We ran DFT (PBEsol) on wurtzite GaN with Be on 12.5% of the cation sites and compensating vacancies on 4.17% of the N sites (stress-free, one quasi-random Ga42Be6N46 cell, single domain) (remark: not checked against measurements) and found that its C11 is 314 GPa, its C12 is 119 GPa, its C13 is 88 GPa, its C33 is 350 GPa and its C44 is 82 GPa. When wurtzite AlN with Mg on 25% of the cation sites and Si on 25% of the cation sites (stress-free, one quasi-random Al24Mg12Si12N48 cell, single domain) is calculated with HSE06 hybrid DFT (remark: not checked against measurements), the C11 is 359 GPa, the C12 is 130 GPa, the C13 is 107 GPa, the C33 is 335 GPa and the C44 is 111 GPa. We ran r2SCAN+rVV10 on wurtzite GaN with Mg on 16.7% of the cation sites and Ta on 8.33% of the cation sites (stress-free, one quasi-random Ga36Mg8Ta4N48 cell, single domain) (remark: not checked against measurements) and found that its C11 is 309 GPa, its C12 is 128 GPa, its C13 is 103 GPa, its C33 is 312 GPa and its C44 is 83 GPa. We ran r2SCAN+rVV10 on polar orthorhombic (Pca21) ZrO2 with Ca on 3.12% of the cation sites and compensating vacancies on 1.56% of the O sites ((001) film at +1% biaxial strain, one quasi-random Zr31CaO63 cell, single domain, axis 1 the long one and 3 along the polarization as counted from fluorite) (remark: not checked against measurements) and found that its C11 is 316 GPa, its C22 is 363 GPa, its C33 is 354 GPa, its C23 is 115 GPa, its C13 is 96 GPa and its C12 is 114 GPa. We ran DFT-LDA on wurtzite GaN with Zn on 12.5% of the cation sites and Mo on 4.17% of the cation sites (stress-free, one quasi-random Ga40Zn6Mo2N48 cell, single domain) (remark: not checked against measurements; the gap is narrow, which makes responses unsure) and found that its C11 is 332 GPa, its C12 is 136 GPa, its C13 is 102 GPa, its C33 is 352 GPa and its C44 is 84 GPa. We ran r2SCAN+rVV10 on Sm-doped polar orthorhombic Hf0.5Zr0.5O2 (Pca2₁) with Sm on 6.25% of cation sites and charge-compensating vacancies on 1.56% of O sites (zero stress, single Hf15Zr15Sm2O63 SQS, single domain, axis 1 ∥ long axis, axis 3 ∥ P (fluorite reference)) (remark: not checked against measurements) and found that its C11 is 368 GPa, its C22 is 376 GPa, its C33 is 369 GPa, its C23 is 123 GPa, its C13 is 113 GPa and its C12 is 145 GPa. When polar orthorhombic (Pca21) HfO2 with Ca on 6.25% of the cation sites and compensating vacancies on 3.12% of the O sites ((111) film at -2% biaxial strain, one quasi-random Hf30Ca2O62 cell, single domain, axis 1 the long one and 3 along the polarization as counted from fluorite) is calculated with DFT-LDA (remark: not checked against measurements), the C11 is 423 GPa, the C22 is 390 GPa, the C33 is 383 GPa, the C23 is 140 GPa, the C13 is 152 GPa and the C12 is 185 GPa. We ran r2SCAN meta-GGA on polar orthorhombic (Pca21) ZrO2 with Sc on 6.25% of the cation sites and F on 3.12% of the anion sites (zero stress, single Zr30Sc2O62F2 SQS, single domain, axis 1 ∥ long axis, axis 3 ∥ P (fluorite reference)) (remark: not checked against measurements) and found that its C11 is 349 GPa, its C22 is 379 GPa, its C33 is 376 GPa, its C23 is 125 GPa, its C13 is 99 GPa and its C12 is 133 GPa. We ran r2SCAN+rVV10 on polar orthorhombic (Pca21) Hf0.5Zr0.5O2 with Y on 6.25% of the cation sites and Ta on 6.25% of the cation sites ((001) film at -2% biaxial strain, one quasi-random Hf14Zr14Y2Ta2O64 cell, single domain, axis 1 the long one and 3 along the polarization as counted from fluorite) (remark: not checked against measurements) and found that its C11 is 454 GPa, its C22 is 407 GPa, its C33 is 415 GPa, its C23 is 151 GPa, its C13 is 144 GPa and its C12 is 201 GPa. When wurtzite-type AlN ((0001) film with εxx = εyy = -1% in the film plane, single domain) is calculated with r2SCAN+rVV10 (remark: not checked against measurements), the C11 is 428 GPa, the C12 is 156 GPa, the C13 is 109 GPa, the C33 is 414 GPa and the C44 is 119 GPa. We ran DFT-LDA on wurtzite GaN with Ca on 4.17% of the cation sites and Si on 4.17% of the cation sites (stress-free, one quasi-random Ga44Ca2Si2N48 cell, single domain) (remark: not checked against measurements) and found that its C11 is 345 GPa, its C12 is 136 GPa, its C13 is 106 GPa, its C33 is 380 GPa and its C44 is 90 GPa. When wz-AlN with O impurities on 6.25% of anion lattice sites, compensated by vacancies on 2.08% of cation lattice sites ((0001) film at +2% biaxial strain, Al47N45O3 cell, single domain) is calculated with DFT (PBEsol) (remark: not checked against measurements), the C11 is 329 GPa, the C12 is 105 GPa, the C13 is 104 GPa, the C33 is 278 GPa and the C44 is 114 GPa. When polar orthorhombic (Pca21) Hf0.5Zr0.5O2 with Ba on 6.25% of the cation sites and compensating vacancies on 3.12% of the O sites ((111) film at +2% biaxial strain, one quasi-random Hf15Zr15Ba2O62 cell, single domain, axis 1 the long one and 3 along the polarization as counted from fluorite) is calculated with DFT (PBEsol) (remark: not checked against measurements; the polar phase is strongly distorted), the C11 is 253 GPa, the C22 is 314 GPa, the C33 is 328 GPa, the C23 is 90 GPa, the C13 is 69 GPa and the C12 is 79 GPa. We ran DFT-LDA on Sr-doped polar orthorhombic ZrO2 (Pca2₁) with Sr on 3.12% of cation sites and charge-compensating vacancies on 1.56% of O sites (Zr31SrO63 SQS (one configuration), (001) film, in-plane strain 0% biaxial, single domain, long axis labelled 1, polarization axis labelled 3 with its sense taken from the fluorite parent) (remark: not checked against measurements) and found that its C11 is 382 GPa, its C22 is 369 GPa, its C33 is 359 GPa, its C23 is 125 GPa, its C13 is 127 GPa and its C12 is 158 GPa. We ran r2SCAN meta-GGA on wurtzite GaN with Zn on 4.17% of the cation sites and Ta on 2.08% of the cation sites (stress-free, one quasi-random Ga45Zn2TaN48 cell, single domain) (remark: not checked against measurements) and found that its C11 is 349 GPa, its C12 is 132 GPa, its C13 is 97 GPa, its C33 is 380 GPa and its C44 is 93 GPa. We ran r2SCAN meta-GGA on Mg-doped polar orthorhombic HfO2 (Pca2₁) with Mg on 6.25% of cation sites and charge-compensating vacancies on 3.12% of O sites (Hf30Mg2O62 SQS (one configuration), (111) film, in-plane strain 0% biaxial, single domain, long axis labelled 1, polarization axis labelled 3 with its sense taken from the fluorite parent) (remark: not checked against measurements) and found that its C11 is 357 GPa, its C22 is 389 GPa, its C33 is 401 GPa, its C23 is 130 GPa, its C13 is 106 GPa and its C12 is 136 GPa. We ran HSE06 hybrid DFT on Zn and Ti co-doped wurtzite GaN (8.33% and 8.33% of cation sites, respectively) (zero pressure, one Ga40Zn4Ti4N48 SQS, single-domain state) (remark: not checked against measurements) and found that its C11 is 341 GPa, its C12 is 136 GPa, its C13 is 104 GPa, its C33 is 354 GPa and its C44 is 91 GPa. When Cd-doped polar orthorhombic HfO2 (Pca2₁) with Cd on 9.38% of cation sites and charge-compensating vacancies on 4.69% of O sites (zero stress, single Hf29Cd3O61 SQS, single domain, axis 1 ∥ long axis, axis 3 ∥ P (fluorite reference)) is calculated with HSE06 hybrid DFT (remark: not checked against measurements), the C11 is 333 GPa, the C22 is 372 GPa, the C33 is 375 GPa, the C23 is 130 GPa, the C13 is 113 GPa and the C12 is 138 GPa. When polar orthorhombic (Pca21) Hf0.5Zr0.5O2 with Sr on 9.38% of the cation sites and compensating vacancies on 4.69% of the O sites (stress-free, one quasi-random Zr15Hf14Sr3O61 cell, single domain, axis 1 the long one and 3 along the polarization as counted from fluorite) is calculated with r2SCAN+rVV10 (remark: not checked against measurements), the C11 is 312 GPa, the C22 is 339 GPa, the C33 is 347 GPa, the C23 is 124 GPa, the C13 is 118 GPa and the C12 is 134 GPa. We ran HSE06 hybrid DFT on polar o-phase Hf0.5Zr0.5O2 (Pca2_1) doped with Sc on 6.25% of cation sites, with 1.56% of the O sites vacant for charge compensation and a further 1.56% vacant uncompensated (zero stress, single Hf15Zr15Sc2O62 SQS, single domain, axis 1 ∥ long axis, axis 3 ∥ P (fluorite reference)) (remark: not checked against measurements) and found that its C11 is 347 GPa, its C22 is 395 GPa, its C33 is 392 GPa, its C23 is 129 GPa, its C13 is 102 GPa and its C12 is 135 GPa. When Mg and Ta co-doped wurtzite AlN (25% and 12.5% of cation sites, respectively) (zero pressure, one Al30Mg12Ta6N48 SQS, single-domain state) is calculated with HSE06 hybrid DFT (remark: not checked against measurements), the C11 is 308 GPa, the C12 is 129 GPa, the C13 is 111 GPa, the C33 is 229 GPa and the C44 is 96 GPa. When polar Pca2₁ ZrO2 with cation-site fractions of 6.25% Gd and 6.25% Nb (zero stress, single Zr28Gd2Nb2O64 SQS, single domain, axis 1 ∥ long axis, axis 3 ∥ P (fluorite reference)) is calculated with HSE06 hybrid DFT (remark: not checked against measurements), the C11 is 318 GPa, the C22 is 388 GPa, the C33 is 382 GPa, the C23 is 126 GPa, the C13 is 92 GPa and the C12 is 121 GPa. We ran DFT-LDA on Lu-doped polar orthorhombic Hf0.5Zr0.5O2 (Pca2₁) with Lu on 6.25% of cation sites and charge-compensating vacancies on 1.56% of O sites (Hf15Zr15Lu2O63 SQS (one configuration), (001) film, in-plane strain +2% biaxial, single domain, long axis labelled 1, polarization axis labelled 3 with its sense taken from the fluorite parent) (remark: not checked against measurements) and found that its C11 is 317 GPa, its C22 is 370 GPa, its C33 is 347 GPa, its C23 is 117 GPa, its C13 is 102 GPa and its C12 is 110 GPa. We ran r2SCAN+rVV10 on the wurtzite polymorph of ZnO with Se substituting for 8.33 of every 100 anions (relaxed lattice, Zn48O44Se4 simulation cell, single ferroelectric domain) (remark: not checked against measurements) and found that its C11 is 193 GPa, its C12 is 118 GPa, its C13 is 107 GPa, its C33 is 217 GPa and its C44 is 35 GPa.